Simulation summary

PbSnS2 [R-3m]; LDA; lowest Γ-point phonon frequency excluding acoustic modes (imaginary reported as negative) 53.46 cm-1